Simulation summary

An O atom (bonded to 1 Ga and 3 Zn; to 1 Ga and 2 Zn without the defect; 3.07 Å from the defect) at an O vacancy holding one H (charge +1; as H on metal; the missing O was bonded to 2 In and 2 Zn; nearest metals Zn at 1.7 Å, In at 2.3 Å, Zn at 2.4 Å, In at 2.8 Å and Zn at 4.3 Å) in a-InGaZnO4 (low density, 5.24 g/cc) was studied in HSE06 on r2SCAN geometries (remark: such values missed their lab check; a learned potential made the glass; includes a lasting rearrangement of the glass), where its C_Q (e²qQ/h) of ¹⁷O equals -1.75 MHz.